Simulation summary

NiAl (Pm-3m), cleavage through a sheet of Cu on Ni sites in the (110) plane, 2.16 Cu per nm² or 1 per 4 primitive cells of the plane, neutral cell, cut between atomic planes 2.02 Å apart, with Ni and Al outermost on both sides by RPBE on rescaled r2SCAN geometries (remark: not checked against measurements) => change in the relaxed work of separation per Cu atom (its segregation energy from the crystal to the new surface, negative if it embrittles) -0.37 eV, relative change in the relaxed work of separation (from the pure crystal's) -4.3 %, relaxed work of separation (both faces together) 2.75 J/m²